Calculated properties

InGaZnO4 [P2/m], F on O's site next to interstitial H, an ordered alloy by HSE → association energy for F_O (q = +1) + H_i (q = +1) ⇌ (F_O-H_i) (q = +2) (isolated defects minus complex) -0.09 eV
monoclinic HfO2, Nb_Hf–V_O pair by HSE → association energy for Nb_Hf (q = -1) + V_O (q = -2) ⇌ (Nb_Hf-V_O) (q = -3) (isolated defects minus complex) 0.60 eV
MgO, B_Mg–Ga_Mg pair by HSE → association energy for B_Mg (q = +1) + Ga_Mg (q = +1) ⇌ (B_Mg-Ga_Mg) (q = +2) (isolated defects minus complex) 0.02 eV, association energy for B_Mg (q = +1) + Ga_Mg (q = -1) ⇌ (B_Mg-Ga_Mg) (q = 0) (isolated defects minus complex) 1.19 eV
wurtzite ZnO [P63mc], Ag on Zn's site next to N on O's site by HSE → association energy for E_F = E_v + E_g/2 (isolated defects minus complex) 0.75 eV, association energy for n-type limit, E_F = E_c (isolated defects minus complex) -0.40 eV, association energy for neutral pair from neutral constituents (isolated defects minus complex) 0.87 eV
GaN, In_Ga–Be_i pair by HSE → association energy for In_Ga (q = 0) + Be_i (q = +2) ⇌ (In_Ga-Be_i) (q = +2) (isolated defects minus complex) 0.30 eV
tetragonal GeO2, Si_Ge–V_Ge pair by PBE0 (remark: Si_Ge–v_Ge can rearrange into a lower defect; v_Ge can rearrange into a lower defect) → association energy for Si_Ge (q = 0) + V_Ge (q = -2) ⇌ (Si_Ge-V_Ge) (q = -2) (isolated defects minus complex) 0.19 eV, association energy for Si_Ge (q = 0) + V_Ge (q = -3) ⇌ (Si_Ge-V_Ge) (q = -3) (isolated defects minus complex) 0.31 eV
AlAs, C_As–Te_As pair by r²SCAN → association energy for C_As (q = -1) + Te_As (q = +1) ⇌ (C_As-Te_As) (q = 0) (isolated defects minus complex) 0.42 eV
alpha-Al2O3 [R-3c], C on O's site next to Zr on Al's site by r²SCAN (remark: C_O–Zr_Al(-3) has rearranged away from the named sites; the host may rearrange around C_O–Zr_Al(-3)) → association energy for C_O (q = -2) + Zr_Al (q = -1) ⇌ (C_O-Zr_Al) (q = -3) (isolated defects minus complex) 0.13 eV
CuAu-I ordered InGaAs2 [P-4m2], C_As–Si_Ga pair, ordered mixed crystal by r²SCAN (remark: C_As–Si_Ga(0) can rearrange into a lower defect) → association energy for C_As (q = -1) + Si_Ga (q = +1) ⇌ (C_As-Si_Ga) (q = 0) (isolated defects minus complex) 0.51 eV
baddeleyite (ZrO2), F_i–F_i pair by PBE0 (remark: F_i can rearrange into a lower defect) → association energy for F_i (q = -1) + F_i (q = -1) ⇌ (F_i-F_i) (q = -2) (isolated defects minus complex) -0.09 eV
zinc-blende GaAs [F-43m], Sn on Ga's site next to Sn on Ga's site by HSE → association energy for Sn_Ga (q = +1) + Sn_Ga (q = +1) ⇌ (Sn_Ga-Sn_Ga) (q = +2) (isolated defects minus complex) -0.29 eV
GaP, Cd_Ga–V_P pair by HSE (remark: v_P can rearrange into a lower defect) → association energy for Cd_Ga (q = -1) + V_P (q = +3) ⇌ (Cd_Ga-V_P) (q = +2) (isolated defects minus complex) 1.57 eV, association energy for Cd_Ga (q = -1) + V_P (q = +1) ⇌ (Cd_Ga-V_P) (q = 0) (isolated defects minus complex) 1.32 eV, association energy for Cd_Ga (q = -1) + V_P (q = 0) ⇌ (Cd_Ga-V_P) (q = -1) (isolated defects minus complex) 1.07 eV, association energy for Cd_Ga (q = -1) + V_P (q = -1) ⇌ (Cd_Ga-V_P) (q = -2) (isolated defects minus complex) 0.42 eV